Simulation summary

Compound & Symmetry & Method & Result \\
\hline
Al$_5$N$_2$P$_2$Sb & I-4m2 & PET-OMat-S (machine-learned potential) & minimum optical phonon frequency ω$_{min}$ at the Γ point (imaginary modes negative) 83.77 cm⁻¹ \\
Sn$_3$As$_4$ & P-43m & WC & harmonic mean of the directional hole effective masses 0.375 mₑ \\